Simulation summary

CuF6InLi (P4_2nm, tetragonal) by r2SCAN → energy above the ground-state hull 28 meV per atom, cohesive energy per atom 4.01 eV atom⁻¹, density 4.70 g/cm^3
Al8Cu4Gd (I4/mmm, tetragonal) by r2SCAN → magnetization M 0.00 Bohr magnetons per atom
CuGe4La2Mn3 (P-4m2, tetragonal) by r2SCAN → average QTAIM charge of La 1.50 e, average QTAIM charge of Mn 0.46 e, average QTAIM charge of Cu -0.20 e, average QTAIM charge of Ge -1.05 e
CsGeI6Nd (P312, trigonal) by r2SCAN+rVV10 → m_e* in the ab plane 1.8 m_0, effective mass of electrons along the crystallographic c axis 6.5 m_0
CaAl2SiO6 (P2/c) by r2SCAN → energy above the ground-state hull 21 meV per atom, cohesive energy per atom 6.39 eV atom⁻¹, density 3.43 g/cm^3; vs measured: CaAl2SiO6 (CaTs pyroxene, monoclinic, C2/c): density = 3.43 g/cm³
Pd2CuGa (I4/mmm) by r2SCAN → volume per atom 13.7 Å³ per atom
RhY2 (C2/m, monoclinic) by r2SCAN → electronic density of states at the Fermi level N(E_F) 0.86 per eV per atom
BaClNO3 (Pnma, orthorhombic) by r2SCAN → bandgap (r2SCAN, SOC not included) 3.73 eV